Computed values

Ta4Au(001) slab (Fmmm), thickness t = 11.3 Å by DFT (PBEsol) → WF 4.84 eV
fct CoPt, substitutional As impurity at the Co site (AsCo), 1 out of 16 by DFT (r2SCAN) (remark: doubtful) → net spin magnetisation per cell 36.74 μ_B
Ba4MgIn (P4/mmm), (110) surface, 12.0 Å film by DFT (r2SCAN) → WF 2.51 eV
NbMoSn2S8 (Pmm2) by HISS → electronic DOS in a window of about ±0.4 eV centered on the Fermi energy 0.251 states/eV per atom